SCAN predicts that LaSc2S3 (Immm) (remark: doubtful: it includes the strain energy of another functional's geometry) has an alloy formation enthalpy from the Fm-3m parent compounds LaS and ScS of 83.38 meV per atom.